Calculated properties

When the SiH₃CH₃ adsorbate on a Si/Ti-terminated (131) slab of C54-type TiSi₂ (bulk axes a < b < c) is calculated with rev-vdW-DF2, the shortest interfacial Si–Ti bond, adsorbate Si to surface Ti is 2.69 Å, the shortest interfacial H–Ti bond, adsorbate H to surface Ti is 1.84 Å, the d(C–H) in the adsorbate is 1.10 Å, the d(C–Si) in the adsorbate is 1.89 Å and the longest intra-adsorbate Si-H bond length is 1.67 Å.